GGA-PBEsol predicts that NiRuDy (space group Imma) (-3.6% (100) biaxial strain, out-of-plane dimension fixed) has a mean in-plane stress, positive in tension of -12.93 GPa. GGA-PBEsol gives orthorhombic tantalum(V) nitride (under uniaxial strain of +3% in the [100] direction) (remark: doubtful) a hole mass (harmonic mean over directions) of 0.563 m_e. GGA-PBEsol gives Na2Ta2Se3S (space group P3m1) (-2% biaxial strain in the (0001) plane) a mean electron effective mass of 0.42 electron masses. PET-OMat-S (machine-learned potential) predicts that GaZnPd2Y4 (space group R-3m) (in the Y4Cu2ZnGa lattice) has an elastic constant C44 of 20.43 GPa, a Poisson's ratio (Hill average) of 0.366, a longitudinal speed of sound in a polycrystal of 4.043 km/s, a transverse speed of sound in a polycrystal of 1.858 km/s and an elastic Debye temperature of 222.3 K.